DFT results

Q: What does rev-vdW-DF2 give for the reaction Ru(EtCp)2* + O* → Ru(cyclo[C(CH2CH3)CCHCHCH])(EtCp)* + OH* on Ru(10-15) precovered with 5.9 O per nm² (cell cross-section 1.69 nm^2) (remark: this method missed its lab check on clean surfaces' barriers; the search may have missed a lower arrangement of the layer; the clean surface's cell may differ in width)?
A: The energy of the transition state less that on the clean surface, both relative to the gas is 1.97 eV.